Within DFT (PBEsol), Al3InSbTe3 in Immm is found to have an energy of formation of -0.18 eV per atom.